First-principles data

Task: estimate the PBEsol ΔSCF on r²SCAN+rVV10 geometries result for a surface Hf atom (bonded to 5 O, and to Cl of the adsorbate; 0.9 Å below the adsorbate-free surface's top heavy atom) beside intact adsorbed Si2Cl6 on clean m-HfO<sub>2</sub>(001) (0.95 nm⁻² coverage) (remark: its lab check passed, but had no case like this; the surface is metastable, as it has a lower form; its calibration, in a metal, may not carry over; at best metastable, as a reacted form is lower; less sure for a transition metal in a compound).
Answer: binding energy E<sub>b</sub> of the hafnium 4f7/2 level with respect to the vacuum level of the surface without adsorbates (calibrated to one measured line) 21.90 eV